DFT results

RPBE gives VTiCN [#160] (-2% uniaxial strain along [1-100]) a density of states within about 0.2 eV of the Fermi level of 0.399 states/eV per atom and a mean Fermi velocity of 4.408 10⁵ m/s.
DFT-PBE gives CsCl-type AlNi a density of states within about 0.2 eV of the Fermi level of 0.421 states/eV per atom and a mean Fermi velocity of 7.318 10⁵ m/s.